Simulation summary

[PET-OMat-S (machine-learned potential)] InGaO3 [Cm], -2.4% uniaxial strain along [010]: strain energy Es = 4.281 meV/atom, σ_uniaxial (tensile > 0) = -4.389 GPa
[GGA-PBEsol] Sb2SeTe2, sheet, +1% uniaxial strain along a shortest lattice vector, other dimensions held: strain energy Es = 0.591 meV/atom, uniaxial stress (tension positive) = 0.649 N/m
[rigid-ion Morse (force field)] ZnSc2O4 [Fd-3m], +2% biaxial strain in the (001) plane: strain energy Es = 7.070 meV/atom, ⟨σ∥⟩ (tension positive) = 4.670 GPa
[GGA-PBEsol] In3Ga3N4Sb2 [Cm], -1.5% biaxial strain in the (100) plane (remark: doubtful): strain energy Es = 3.522 meV/atom
[GGA-PBEsol] SnSiGe2 [#115], +3.6% [001] uniaxial strain: strain energy Es = 5.978 meV/atom, σ_uniaxial (tensile > 0) = 2.155 GPa
[GGA-PBE] SnMg2Br6, two-dimensional structure, +1.6% in-plane biaxial strain: strain energy Es = 2.547 meV/atom, mean in-plane stress (σxx + σyy)/2 (negative in compression) = 0.522 N/m
[PET-OMat-S (machine-learned potential)] hexagonal manganese telluride, biaxially strained by -3% in the (0001) plane (remark: doubtful: it relaxed to a cell whose proportions differ from the given one's by over 8%): strain energy Es = 5.703 meV/atom, ⟨σ∥⟩ (tension positive) = -1.542 GPa
[PET-OMat-S (machine-learned potential)] alpha-germanium telluride [#160], under biaxial strain of +1.5% in the (0001) plane, other dimensions fixed: strain energy Es = 3.533 meV/atom, ⟨σ∥⟩ (tension positive) = 1.294 GPa